When substitutional sulfur on the oxygen site next to substitutional magnesium on the hafnium site in monoclinic hafnium oxide (charge +1, spin 1/2, on the O site with 3 Hf at a mean 2.08 Å, about C1 symmetry, nucleus: Hf with 7 O at 2.02 to 2.25 Å and 1 S at 3.15 Å, 3.15 Å from the atom with the most spin) is calculated with DD-PBE0 on HSE06 geometries (remark: this charge is never the stable one; the isotropic part lacks core polarization), the isotropic hyperfine coupling constant of ¹⁷⁷Hf is 12.6 MHz and the ¹⁷⁷Hf dipolar HFC A_dip (A∥ = A_iso + 2A_dip) is 1.32 MHz.

When substitutional silicon on the hafnium site next to substitutional aluminum on the zirconium site in ordered Hf₀.₅Zr₀.₅O₂ (space group #7) (polar orthorhombic phase, Hf and Zr in alternate (001) planes, charge 0, spin 1/2, about C1 symmetry, nucleus: Hf with 7 O at 2.00 to 2.74 Å, 2.74 Å from the atom with the most spin) is calculated with PBEsol on HSE06 geometries (remark: a lower, rearranged state exists; the isotropic part lacks core polarization), the isotropic hyperfine coupling constant of ¹⁷⁷Hf is -4.78 MHz and the ¹⁷⁷Hf dipolar HFC A_dip (A∥ = A_iso + 2A_dip) is 0.15 MHz.